DFT results

* La2MnGaO6 [R-3]: PBEsol+U calculated VBM–CBM gap 0.00 eV
* wurtzite-derived Mg2SbN3(100), film thickness 15.4 Å: LDA calculated VBM–CBM gap 1.60 eV